Compound & Case & Theory & Remark & Result \\
\hline
4H-SiC(0001) passivated with one OH group per surface silicon & band of the Si-O stretch of OH bonded to Si (mixed with the motion of the slab's own bonds; the higher in wavenumber of 2 such; one mode per cell), 1.0 nm² per periodic cell & rev-vdW-DF2 & an idealized termination & avg. bond length (stretching bonds) 1.670 Å \\
β-Si$_3$N$_4$(0001) with 6.0 OH/nm² and 6.0 NH/nm² & band of the antisymmetric Si-N stretch of NH bonded to two Si (one mode per cell), 1.5 nm² per periodic cell & PBEsol & - & avg. bond length (stretching bonds) 1.731 Å \\
hydrogen-terminated Si(001) 2×1 surface & band of the Si-B stretch of BH2 bonded to two Si (mixed with the wag of BH2 bonded to two Si; motion of the slab's own bonds; the higher in wavenumber of 2 such; one mode per cell) at the reacting site after the step BH3(g) + H* → BH2* + H2(g) (at a surface Si atom), 2.4 nm² per periodic cell & PBEsol & the product may have lower forms & avg. bond length (stretching bonds) 1.927 Å \\
hydroxylated α-Al$_2$O$_3$(0001) slab bearing 15.3 bridging OH per square nanometer of surface & band of the symmetric Mo-F stretch of F bonded to Mo (mixed with the bend of OH bonded to two Al; one mode per cell) at the reacting site after the step O-MoF5* + H2O → O-MoF4(OH)* + HF (earlier: MoF6 binds at O-H and loses F as HF), 1.4 nm² per periodic cell & r2SCAN+rVV10 & the product may have lower forms & avg. bond length (stretching bonds) 1.893 Å; Cartesian interatomic force constant along the bond 17.5 eV/Å² \\